According to ωB97M-V//r²SCAN+rVV10, the reaction O-H* + Hf(OiPr)4 → O-Hf(OiPr)3* + iPrOH (Hf(OiPr)4 = tetraisopropoxohafnium) at a full inhibitor layer of (dimethylamino)trimethylsilane (bound by SiMe3(NMe2) + H* → SiC3H9* + C2H7N; 2.8 per nm²), less one molecule per cell, on a-SiO2 slab with 4.1 surface OH per nm² (1.45 nm² periodic slab model) (remark: not checked against measurements; from a constrained structure, not a true saddle; one patch of a glass that a learned potential made; the slab has a lower form) has an apparent activation energy relative to the separated reactants of -0.86 eV and a shift of the transition-state energy by the inhibitor, inhibited less uninhibited surface, each at its best site of 0.40 eV.